According to HSE12, Ac4N2O2BrCl (Cm, #8) (remark: doubtful: it includes the strain energy of another functional's geometry) has an energy of mixing from Ac2NOCl and Ac2NOBr in the P3m1 structure of 3.382 meV/atom.